{"formula": "(11-20)-oriented GaBAs2 surface", "sg": "#156", "case": "9.3 Å thin film", "xc": "GGA-PBE", "VBM depth below vacuum [eV]": 4.90}
{"formula": "(001)-oriented B1 RbBr surface", "case": "17.0 Å thin film", "xc": "GGA-PBE", "surface energy per unit area [J m-2]": 0.09}
{"formula": "(010)-oriented Al6P4SbAs surface", "sg": "#8", "case": "11.9 Å thin film", "xc": "GGA-PBE", "remark": "doubtful: it includes the strain energy of another functional's geometry", "surface energy per unit area [J m-2]": 0.92}
{"formula": "Hf2N2S", "sg": "#194", "xc": "PET-OMAD-S (machine-learned potential)", "atomic volume [Å3/atom]": 13.9}
{"formula": "1T-HfS2", "case": "atomically thin sheet, thickness 1 layer", "xc": "rVV10", "ΔE_f [eV atom⁻¹]": -1.61}
{"formula": "SiO2", "sg": "#1", "case": "As-on-O substitution (site 3 of 8), 1/16 substitution", "xc": "WC", "remark": "doubtful: it includes the strain energy of another functional's geometry", "substitutional energy [eV]": 6.32}
{"formula": "(100)-oriented W2MoGe2Si4 surface", "sg": "#42", "case": "6.9 Å thin film", "xc": "GGA-PBEsol", "WF [eV]": 4.39}
{"formula": "In2GaSe3", "sg": "P1", "case": "sheet, 2 layers", "xc": "r2SCAN+D3(BJ)", "VBM depth below vacuum [eV]": 5.83}
{"formula": "AuAg3", "sg": "R-3m", "xc": "EAM (force field)", "atomic volume [Å3/atom]": 16.9}
{"formula": "(110)-oriented B1 ZrN surface", "case": "11.3 Å thin film", "experiment": "bulk ZrN (NaCl type, Fm-3m): band gap 0 eV (a metal, no gap)", "xc": "LDA", "calculated bandgap energy [eV]": 0.00}
{"formula": "ordered In0.5Ga0.5AlO3", "sg": "#8", "xc": "revPBE", "ΔE_f [eV atom⁻¹]": -2.21}
{"formula": "Fe3Ge2", "sg": "#187", "xc": "GGA-PBEsol", "DOS near E_F (about ±0.2 eV) [states/eV per atom]": 0.773, "spin polarisation in the vicinity of the Fermi level [%]": -23.99, "highest spin magnetic moment among all atomic sites [μ_B]": 2.021}